Computed values

A Ga atom (bonded to 4 O; 2.51 Å from the defect) at interstitial H (charge -1; as a hydroxyl; nearest metals Ga at 2.4 Å, Ga at 2.5 Å, Zn at 2.5 Å, Ga at 2.8 Å and In at 2.8 Å) in amorphous InGaZnO4 (cooled at 3 K/ps) was studied in LAK on r2SCAN geometries (remark: such values missed their lab check; a learned potential made the glass; the structure isn't a minimum in HSE06; metals trap two of the electrons, and in HSE06 such forms are almost never as stable as charge +1; includes a lasting rearrangement of the glass; the sign means little, as η is near 1), where its quadrupole coupling C_Q of ⁷¹Ga equals -12.9 MHz.